compound & symmetry & functional & theoretical direct gap Eg,dir [eV] \\
\hline
Y₂SnSe₄ & C2/m, monoclinic & mBJ & 1.735 \\